DFT results

r2SCAN+D3(BJ) gives monoclinic La3HF2Cl6 (Cm, no. 8) a mean interatomic distance between hydrogen and its 3 nearest neighbouring atoms of 2.346 angstrom and a mean interatomic distance between fluorine and its 3 nearest neighbouring atoms of 2.405 angstrom.